- Ru(0001) + (2×2)-O_hcp at θ = 1/4, reaction BuSH → SBu* + H* (by S-H scission, with the H going to the surface's O; BuSH = butanethiol), surface cell area 1.01 nm²: r²SCAN+rVV10 Bader atomic charge of the Ru atom taking part in the reaction, at the transition state 0.27 e, Bader atomic charge of the O atom taking part in the reaction, at the transition state -1.05 e, Bader atomic charge of the S atom taking part in the reaction, at the transition state -0.33 e, Bader atomic charge of the H atom taking part in the reaction, at the transition state 0.46 e